{"compound": "amorphous InGaZnO4 of low density (5.24 g/cm³)", "system": "O atom (of a hydroxyl; neighbours Ga at 1.86 Å (which has 4 O), Ga at 1.93 Å (4 O); H at 0.997 Å; 1.0 Å from the defect) at interstitial H (charge +1; as a hydroxyl; nearest metals Ga at 2.4 Å, Ga at 2.5 Å, Zn at 2.9 Å, Zn at 3.1 Å and Ga at 3.2 Å), 1 eV broadening, energy scale calibrated to ZnO's measured peak", "method": "r²SCAN with a full core hole", "remark": "not checked against measurements; a learned potential made the glass", "O K-edge absorption intensity at the top of peak 1 of 2 (as a cross section) [Mb]": 1.59, "cross section at the 2nd of 2 maxima in the O K-edge NEXAFS [Mb]": 0.49}
{"compound": "amorphous In-Ga oxide (In:Ga = 1:2)", "system": "O atom (neighbours Ga at 1.80 Å (which has 4 O), Ga at 1.86 Å (4 O), In at 2.22 Å (5 O)), defect-free, quenched sample 8, 1 eV broadening, energy scale calibrated to ZnO's measured peak", "method": "LAK with a full core hole on r²SCAN geometries", "remark": "not checked against measurements; a learned potential made the glass", "O K-edge absorption intensity at the top of peak 1 of 2 (as a cross section) [Mb]": 0.86, "cross section at the 2nd of 2 maxima in the O K-edge NEXAFS [Mb]": 0.97}
{"compound": "amorphous In-Zn oxide (In:Zn = 2:1)", "system": "O atom (of a hydroxyl; neighbours Zn at 2.12 Å (which has 4 O), In at 2.13 Å (5 O), In at 2.25 Å (6 O); H at 1.023 Å; 1.02 Å from the defect) at interstitial H (charge +1; as a hydroxyl; nearest metals In at 2.6 Å, In at 2.7 Å, In at 2.7 Å, Zn at 2.8 Å and In at 2.9 Å), 1 eV broadening, energy scale calibrated to ZnO's measured peak", "method": "r²SCAN with a full core hole", "remark": "not checked against measurements; a learned potential made the glass; includes a lasting rearrangement of the glass", "O K-edge absorption intensity at the top of peak 1 of 2 (as a cross section) [Mb]": 0.91, "cross section at the 2nd of 2 maxima in the O K-edge NEXAFS [Mb]": 1.24}
{"compound": "amorphous Ga-Zn oxide (Ga:Zn = 5:1)", "system": "O atom (neighbours Ga at 1.79 Å (which has 4 O), Ga at 1.88 Å (4 O), Ga at 1.91 Å (5 O)), defect-free, quenched sample 2, 1 eV broadening, energy scale calibrated to ZnO's measured peak", "method": "r²SCAN with a full core hole", "remark": "not checked against measurements; a learned potential made the glass", "peak photoabsorption cross section in the single-peaked O K-edge spectrum [Mb]": 1.52}